Computed values

According to DFT (PBEsol), Ga2CaSiP2N2 (space group Fmm2) (remark: doubtful: the cell and its end members may not have kept one structure) has a mixing enthalpy with respect to I-42m CaGa2SiN4 and I-42m CaGa2SiP4 of 118.3 meV/atom.